[DFT-r2SCAN] SnGe10Si in P3m1, #156, V(Ge)[0] defect (site 3 of 10), 48-atom cell, from the pure elements (remark: doubtful): ΔEf = 2.45 eV
[rVV10] MgSn2O3 in Pmmn, #59, V(Mg)[0] defect, 24-atom cell, from the pure elements: ΔEf = 4.96 eV
[PET-OMat-S (machine-learned potential)] Zr3In2Al in P4/mmm, neutral H interstitial, 24-atom cell, from the pure elements: ΔEf = -0.12 eV
[MACE-MPA-0 (machine-learned potential)] RbKSe5 in Cm, #8, H(i)[0] defect, 28-atom cell, from the pure elements: ΔEf = -0.05 eV
[OFR2] Nb2MoAl3N6 in P3m1, neutral N vacancy (next to 1 Mo and 3 Nb), 48-atom cell, from the pure elements (remark: doubtful: it includes the strain energy of another functional's geometry): ΔEf = 1.26 eV
[PET-MAD-S 1.6 (machine-learned potential)] AgCu3Al2 in P3m1, neutral Ag vacancy, 54-atom cell, from the pure elements: ΔEf = 0.49 eV
[r2SCAN+rVV10] AuCoO2 in R-3m, #166, V(O)[0] defect, 28-atom cell, from the pure elements: ΔEf = 3.30 eV
[DFT (LDA)] Li2MoOF5 in Cm, #8, V(F)[0] defect (site 2 of 3), 27-atom cell, from the pure elements (remark: doubtful: it includes the strain energy of another functional's geometry): ΔEf = 5.73 eV
[optB88-vdW] HfZr4Se7Te3 in P3m1, #156, V(Zr)[0] defect (site 4 of 4), 45-atom cell, from the pure elements (remark: doubtful: it includes the strain energy of another functional's geometry): ΔEf = 7.03 eV
[r2SCAN+D3(BJ)] In4Ga2Se5S in P3m1, #156, V(In)[0] defect (site 2 of 4), 36-atom cell, from the pure elements: ΔEf = 2.64 eV
[DFT-PBEsol] In3Al2N3As2 in Cm, #8, V(N)[0] defect (site 2 of 3), 30-atom cell, from the pure elements: ΔEf = 1.85 eV
[DFT-r2SCAN] BaTl2Cr2O8 in R-3m, #166, Tl(Cr)[0] defect, 26-atom cell, from the pure elements (remark: doubtful): ΔEf = 11.20 eV
[PET-OMAD-S (machine-learned potential)] Ag3GeS4 in I-42m, #121, He(i)[0] defect, 32-atom cell, from the pure elements: ΔEf = 0.77 eV
[DFT-PBEsol] Ba2SiSSe3 in P21/m, neutral Ba vacancy (11-fold site), 28-atom cell, from the pure elements: ΔEf = 6.47 eV
[rMS-RPBEl] Sc4In2AlN7 in Imm2, #44, Al(In)[0] defect (site 1 of 2), 28-atom cell, from the pure elements (remark: doubtful: it includes the strain energy of another functional's geometry): ΔEf = -3.10 eV
[DFT-r2SCAN] RaCdSbF in P4/nmm, neutral Ra-on-Cd antisite, 32-atom cell, from the pure elements (remark: doubtful): ΔEf = 0.94 eV
[PET-OMAD-S (machine-learned potential)] Au7Bi in Fm-3m, #225, H(i)[0] defect, 32-atom cell, Au-rich: ΔEf = 0.48 eV
[DFT-HSE06] InAl5As5Sb in Cm, #8, V(As)[0] defect (site 2 of 5), 36-atom cell, from the pure elements (remark: doubtful: it includes the strain energy of another functional's geometry): ΔEf = 4.00 eV
[DFT-r2SCAN] WCr3 in Fm-3m, #225, W(Cr)[0] defect (next to 8 Cr), 32-atom cell, W-rich (remark: doubtful: the cells may be in different spin or electronic states, so their differences needn't come from the stated change): ΔEf = -2.41 eV
[vdW-DF3-opt2] Sc3RhZn8 in Cm, neutral Sc vacancy (next to 1 Rh, 3 Sc and 12 Zn), 36-atom cell, from the pure elements (remark: doubtful: it includes the strain energy of another functional's geometry): ΔEf = 2.24 eV
[PET-MAD-S 1.6 (machine-learned potential)] TiWB2 in Pmc21, #26, B(i)[0] defect, 32-atom cell, from the pure elements: ΔEf = 3.45 eV
[DFT-r2SCAN] SrCaZn2Si2 in P-3m1, #164, V(Si)[0] defect, 24-atom cell, from the pure elements: ΔEf = 2.22 eV
[DFT-HSE06] Zr2TiIn in P4/mmm, #123, V(Zr)[0] defect, 32-atom cell, from the pure elements (remark: doubtful: it includes the strain energy of another functional's geometry): ΔEf = 2.31 eV
[PET-OMat-S (machine-learned potential)] Ti4Si2CN in P-3m1, #164, V(Ti)[0] defect (next to 3 N), 32-atom cell, from the pure elements: ΔEf = 3.14 eV